Simulation summary

| Crystal | Space group | Method | Direction-averaged hole mass [m₀] | experiment |
|---|---|---|---|---|
| Nd5As2O10Cl | C2/m | r2SCAN+rVV10, averaged at 300 K | 4.18 | - |
| BaTe2 (barium ditelluride) | I4/mcm | r2SCAN+rVV10, without spin-orbit coupling, averaged at 300 K, over all directions | 0.43 | - |
| K3SbSe4 (potassium tetraselenoantimonate) | R3c | r2SCAN, averaged at 300 K, over all directions | 1.75 | - |
| chalcopyrite CuGaSe2 | I-42d | r2SCAN+rVV10, without spin-orbit coupling, averaged at 300 K, over all directions | 0.62 | hole mass = 1.2 m_e |
| CaGaO2Cl | C2/m | r2SCAN+rVV10, averaged at 300 K | 6.48 | - |
| Y2O2(O2) | C2/m | r2SCAN, averaged at 300 K, over all directions | 2.12 | - |
| scheelite-type barium tungstate | I41/a | r2SCAN+rVV10, averaged at 300 K | 4.29 | - |
| La2MgSnO6 | P21/c | r2SCAN+rVV10, averaged at 300 K | 1.83 | - |
| Ca3Al2O6 | R-3m | r2SCAN+rVV10, averaged at 300 K | 2.14 | - |
| SiO2 (silicon dioxide) | I-42d | r2SCAN+rVV10, averaged at 300 K | 5.47 | - |
| gasparite-(La) (lanthanum arsenate) | - | r2SCAN+rVV10, averaged at 300 K | 3.49 | - |
| BiAsTe3 | P21/m | r2SCAN+rVV10, without spin-orbit coupling, averaged at 300 K, over all directions | 0.54 | - |